Simulation summary

amorphous InGaZnO$_{4}$ generated with a cooling rate of 270 K/ps, In atom (bonded to 5 O at 2.08 to 2.26 Å), defect-free, quenched sample 4 by r²SCAN with semicore states (remark: such values missed their lab check, which had only other elements; a learned potential made the glass) -> quadrupole coupling C_Q of ¹¹⁵In -211 MHz